Simulation summary

Within PET-OMAD-S+D3(BJ) (machine-learned potential), MgCd3S3Se (P3m1) is found to have a ΔEf of -0.82 eV per atom.

Sc4C2SbP (P-6m2) was studied in r2SCAN+rVV10, where its ΔEf equals -1.01 eV per atom.

Within HSE06, NiNbTi2 (P4/mmm) is found to have a ΔEf of -0.12 eV per atom.

Within PBEsol, In2CuAgSe3S (P1) is found to have a ΔEf of -0.41 eV per atom.

GaZnPt2Sr (I-4m2) was studied in PBEsol+SOC (remark: doubtful: it includes the strain energy of another functional's geometry), where its ΔEf equals -0.68 eV per atom.

Within r2SCAN, yavapaiite-type SrGeP2O8 (C2/m) is found to have a ΔEf of -2.60 eV per atom.

Within r2SCAN, Al4CSO3 (Cmc21) is found to have a ΔEf of -2.16 eV per atom.

InBAl2Sb4 (I-4) was studied in HSE06, where its ΔEf equals -0.02 eV per atom.

Within mBEEF, GaAl4As4Sb (I-4m2) is found to have a ΔEf of -0.52 eV per atom.

Within HSE06, Al2CuRu3 (P4/mmm) is found to have a ΔEf of -0.31 eV per atom.

Within HSE06, Pt2YMg (Fm-3m) is found to have a ΔEf of -1.12 eV per atom.

InRhIrTi (I-4m2) was studied in LDA, where its ΔEf equals -0.66 eV per atom.

Within LDA, Ru4Al7In5 (Cm) (remark: doubtful: it includes the strain energy of another functional's geometry) is found to have a ΔEf of -0.30 eV per atom.

SrIrCoB2 (I-4m2) was studied in RPA@r2SCAN, where its ΔEf equals -0.38 eV per atom.

Within r2SCAN+SOC, AlZr4Ge (I422) is found to have a ΔEf of -0.61 eV per atom.

Zn2Hg2SSe3 (P3m1) was studied in vdW-DF3-opt1, where its ΔEf equals -0.40 eV per atom.